Simulation summary

According to r2SCAN, LaAgSb<sub>2</sub> (P4/nmm) has a N(E) within ~0.2 eV of E<sub>F</sub> of 0.202 states/eV per atom. According to AM05, MgTiAuPt (F-43m) has a N(E) within ~0.2 eV of E<sub>F</sub> of 0.761 states/eV per atom and a Fermi-surface average of v<sub>F</sub> of 4.104 10⁵ m/s. At the HSE12s level, Ti<sub>3</sub>C (Cmcm) shows a N(E) within ~0.2 eV of E<sub>F</sub> of 0.608 states/eV per atom. At the r2SCAN level, Ta<sub>3</sub>W<sub>2</sub>Nb (P4/mmm) shows a N(E) within ~0.2 eV of E<sub>F</sub> of 0.915 states/eV per atom. According to r2SCAN, TaPt<sub>3</sub> (Pm-3m) has a N(E) within ~0.2 eV of E<sub>F</sub> of 1.212 states/eV per atom and a Fermi-surface average of v<sub>F</sub> of 2.605 10⁵ m/s. At the LDA level, SrIrAl<sub>4</sub>Si<sub>2</sub> (P4/mmm) shows a N(E) within ~0.2 eV of E<sub>F</sub> of 0.227 states/eV per atom. According to r2SCAN-L, MgZr<sub>2</sub>Au<sub>3</sub> (P4/mmm) has a N(E) within ~0.2 eV of E<sub>F</sub> of 0.747 states/eV per atom. According to r2SCAN+SOC, HfW<sub>2</sub>AlN<sub>4</sub> (P3m1) has a N(E) within ~0.2 eV of E<sub>F</sub> of 0.535 states/eV per atom. According to r2SCAN, Mg<sub>6</sub>IrPd<sub>2</sub> (P-3m1) has a N(E) within ~0.2 eV of E<sub>F</sub> of 0.343 states/eV per atom. At the HSE06 level, CuAgPb<sub>2</sub>N<sub>2</sub>O<sub>2</sub> (Pm) (remark: doubtful: it relaxed to a cell whose proportions differ from the given one's by over 8%) shows a N(E) within ~0.2 eV of E<sub>F</sub> of 0.045 states/eV per atom. At the HSE06 level, TiTa<sub>2</sub>Si<sub>6</sub> (C222) shows a N(E) within ~0.2 eV of E<sub>F</sub> of 0.191 states/eV per atom. At the HSE06 level, CaCuO2 (P4/mmm) (+2% biaxial strain in the (100) plane) shows a N(E) within ~0.2 eV of E<sub>F</sub> of 0.140 states/eV per atom, a strain energy E<sub>s</sub> of 5.509 meV per atom and a half-trace of the in-plane stress tensor (compression negative) of 3.650 GPa. At the PBEsol level, In<sub>3</sub>Ga<sub>2</sub>Bi<sub>5</sub> (R3m) shows a N(E) within ~0.2 eV of E<sub>F</sub> of 0.128 states/eV per atom. According to vdW-DF3-opt1, AuMgBi (F-43m) (at 3 gigapascals) has a N(E) within ~0.2 eV of E<sub>F</sub> of 0.235 states/eV per atom and a Fermi-surface average of v<sub>F</sub> of 8.713 10⁵ m/s. At the PBEsol+SOC level, FeAgO<sub>4</sub> (I-4) shows a N(E) within ~0.2 eV of E<sub>F</sub> of 0.557 states/eV per atom, a maximum local spin moment of 0.710 μB and a max. abs. orbital moment on a single atom of 0.015 μB. According to HSE06, Cr<sub>2</sub>Ni (Fd-3m) (at the lattice parameters of Cr<sub>2</sub>Ir) has a N(E) within ~0.2 eV of E<sub>F</sub> of 0.531 states/eV per atom, an electron spin polarization in an energy window around E<sub>F</sub> of 19.96 % and a maximum local spin moment of 0.585 μB. According to PBEsol, Na<sub>2</sub>Te<sub>5</sub> (C2/m) has a N(E) within ~0.2 eV of E<sub>F</sub> of 0.145 states/eV per atom. According to PBEsol, Al<sub>4</sub>NAs<sub>3</sub> (Amm2) (+1% isotropic strain within the (001) plane) (remark: doubtful: the average over energy may be far from the value at the Fermi level itself, and can even change the other way) has a N(E) within ~0.2 eV of E<sub>F</sub> of 0.134 states/eV per atom. According to r2SCAN+rVV10, Pt2SiGe3 (P3m1) (on the lattice of Sn2SiGe3) (remark: doubtful: a control may not isolate what it is meant to, or may not be quite as described) has a N(E) within ~0.2 eV of E<sub>F</sub> of 0.437 states/eV per atom. At the LDA level, Fe<sub>3</sub>PdC (Pm-3m) shows a N(E) within ~0.2 eV of E<sub>F</sub> of 1.145 states/eV per atom, an electron spin polarization in an energy window around E<sub>F</sub> of -44.59 % and a maximum local spin moment of 1.991 μB. At the HSE06 level, VCrPt<sub>4</sub> (Pmmm) (under uniaxial strain of -3% in the [010] direction) shows a N(E) within ~0.2 eV of E<sub>F</sub> of 0.557 states/eV per atom and an electron spin polarization in an energy window around E<sub>F</sub> of 23.68 %. At the vdW-DF2 level, LaY<sub>3</sub>Sb<sub>2</sub>Se<sub>2</sub> (Pm) (-1.5% isotropic strain within the (100) plane) shows a N(E) within ~0.2 eV of E<sub>F</sub> of 0.496 states/eV per atom, a strain energy E<sub>s</sub> of 3.763 meV per atom and a half-trace of the in-plane stress tensor (compression negative) of -1.327 GPa. At the r2SCAN level, CdSn<sub>2</sub>ZnTe<sub>4</sub> (C2/m) shows a N(E) within ~0.2 eV of E<sub>F</sub> of 0.242 states/eV per atom. According to WC, MoIn<sub>4</sub> (Im-3m) has a N(E) within ~0.2 eV of E<sub>F</sub> of 0.085 states/eV per atom. According to LDA, TiTaGaC (P-3m1) (+3% biaxial strain in the (0001) plane, other dimensions held) has a N(E) within ~0.2 eV of E<sub>F</sub> of 0.340 states/eV per atom. At the rev-vdW-DF2 level, LaAg<sub>3</sub>Zn (Cm) shows a N(E) within ~0.2 eV of E<sub>F</sub> of 0.482 states/eV per atom. At the r2SCAN+D3(BJ) level, HfVSe<sub>3</sub>Te (P3m1) shows a N(E) within ~0.2 eV of E<sub>F</sub> of 0.445 states/eV per atom, an electron spin polarization in an energy window around E<sub>F</sub> of 71.32 % and a maximum local spin moment of 1.547 μB. At the r2SCAN level, Mg<sub>2</sub>Sc<sub>6</sub>N (Fm-3m) shows a N(E) within ~0.2 eV of E<sub>F</sub> of 0.797 states/eV per atom, a G<sub>H</sub> of 46.91 GPa, a polycrystalline Young's modulus (Hill) of 113.6 GPa, a C11 of 104.5 GPa, a C12 of 46.04 GPa and a C44 of 64.38 GPa. At the LDA level, monoclinic WP<sub>2</sub> (-3% isotropic strain within the (100) plane) shows a N(E) within ~0.2 eV of E<sub>F</sub> of 0.310 states/eV per atom. According to r2SCAN, Ta<sub>2</sub>IrCo<sub>5</sub> (Amm2) has a N(E) within ~0.2 eV of E<sub>F</sub> of 0.756 states/eV per atom. At the mBEEF level, Sc<sub>2</sub>GaP (Cmcm) shows a N(E) within ~0.2 eV of E<sub>F</sub> of 0.518 states/eV per atom. At the r2SCAN+rVV10 level, Ta<sub>2</sub>WMoC<sub>4</sub> (Pmm2) shows a N(E) within ~0.2 eV of E<sub>F</sub> of 0.490 states/eV per atom.